Relaxed structures from a DFT study of the aqueous cleavage of the Al-As bond of Al(OH)2(H2O)-AsH2 (a cluster model of AlAs) by acid hydrolysis with H3O⁺; 3 further explicit waters, hydrolysis

They can include metastable forms and fragments. Learned potentials proposed many of the starting structures.

The reactants' complex (1 Al, 1 As, 15 H and 7 O atoms, charge +1, singlet), relaxed in B3LYP-D4 in a continuum of water:
24
pbc="F F F"
O 0.186 -1.941 -0.386
Al 0.911 -0.379 -0.695
O -0.295 0.487 -1.794
O 0.79 0.443 0.926
As 3.154 0.034 -1.544
O -2.287 -1.613 0.598
O -2.774 0.176 -1.368
O 2.348 2.528 1.135
O -1.454 0.415 2.198
H 0.239 -2.615 -1.078
H -1.32 0.408 -1.638
H -0.074 0.473 1.47
H 1.352 1.266 1.085
H 3.001 -0.912 -2.733
H 3.783 -1.042 -0.661
H -1.39 -1.878 0.25
H -3.189 0.971 -0.997
H -2.767 -2.429 0.805
H -2.761 -0.488 -0.63
H -0.094 1.369 -2.149
H 2.914 2.53 1.923
H 2.959 2.391 0.39
H -1.871 -0.367 1.757
H -1.364 0.173 3.133

The products' complex (1 Al, 1 As, 15 H and 7 O atoms, charge +1, singlet), relaxed in B3LYP-D4 in a continuum of water:
24
pbc="F F F"
O 0.859 -0.654 1.091
Al 1.4 0.36 -0.328
O 1.483 -0.786 -1.63
O 0.013 1.505 -0.672
As -0.174 1.851 3.067
O -2.077 0.484 -1.656
O -0.789 -2.542 0.684
O 2.7 1.401 0.107
O -0.914 -1.942 -1.95
H 0.551 -0.13 1.868
H 1.963 -0.553 -2.437
H -0.219 2.166 0.003
H -0.868 1.129 -1.085
H 0.725 2.726 3.927
H -1.394 2.023 3.959
H 0.2 -1.446 0.954
H -1.777 -0.439 -1.866
H -2.325 0.882 -2.505
H -0.407 -3.418 0.849
H -0.919 -2.485 -0.297
H 3.517 1.024 0.458
H -0.563 2.984 2.127
H -1.003 -2.553 -2.696
H 0.018 -1.589 -1.97

An intermediate (1 Al, 1 As, 15 H and 7 O atoms, charge +1, singlet), relaxed in B3LYP-D4 in a continuum of water:
24
pbc="F F F"
O -0.847 -0.418 1.722
Al 0.85 -0.059 1.447
O 2.195 -0.949 2.104
O 1.173 1.258 0.209
As 0.688 -1.791 -0.698
O -2.77 -0.192 -0.147
O 1.064 1.285 2.848
O -1.898 0.953 -2.449
O 0.747 1.254 -2.264
H -1.23 -0.08 2.544
H 2.444 -1.789 1.7
H 1.009 1.231 -0.823
H 1.475 2.143 0.469
H 0.648 -3.265 -0.364
H 1.803 -1.846 -1.717
H -3.112 -1.087 -0.291
H -2.181 0.382 -3.18
H -2.045 -0.298 0.529
H 1.366 0.985 3.722
H 0.366 1.944 3
H -0.471 -1.766 -1.663
H -2.221 0.502 -1.625
H 1.18 0.497 -2.689
H -0.235 1.106 -2.385

An intermediate (1 Al, 1 As, 15 H and 7 O atoms, charge +1, singlet), relaxed in B3LYP-D4 in a continuum of water:
24
pbc="F F F"
O 3.467 0.232 1.059
Al -0.029 0.419 0.142
O 0.908 -0.155 1.56
O -0.963 0.847 -1.328
As 0.187 -2.268 -0.873
O -3.269 -0.43 -1.16
O -0.128 2.229 0.866
O 1.656 0.777 -0.782
O -1.719 -0.131 0.956
H 3.817 0.978 1.57
H 0.616 -0.962 2.002
H -2.478 0.106 -1.451
H -0.48 0.89 -2.164
H -0.441 -3.415 -0.107
H 1.546 -2.916 -1.044
H -4.029 0.168 -1.218
H 1.732 1.558 -1.353
H -2.459 -0.345 0.317
H -0.112 2.339 1.831
H -0.816 2.822 0.519
H -0.355 -2.664 -2.233
H 2.486 0.702 -0.228
H -1.715 -0.804 1.654
H 2.577 0.022 1.464

The products' complex (1 Al, 1 As, 15 H and 7 O atoms, charge +1, singlet), relaxed in B3LYP-D4 in a continuum of water:
24
pbc="F F F"
O 0.713 -0.926 0.725
Al 1.362 0.179 -0.746
O 1.194 -1.223 -1.806
O -0.204 1.198 -0.603
As -0.949 0.756 3.126
O -2.374 -0.113 -0.194
O 1.942 1.341 -2.246
O 2.752 0.771 0.137
O -0.972 -2.419 -0.779
H 0.043 -1.599 0.445
H 1.431 -1.133 -2.739
H -0.368 1.919 -1.231
H -1.094 0.723 -0.417
H -0.964 0.695 4.645
H -2.456 0.586 2.991
H 0.335 -0.462 1.508
H -2.052 -1.024 -0.384
H -2.577 -0.106 0.755
H 1.379 1.435 -3.033
H 2.285 2.227 -2.04
H 2.868 0.439 1.036
H -1.003 2.274 3.065
H -1.063 -3.382 -0.833
H -0.227 -2.158 -1.383
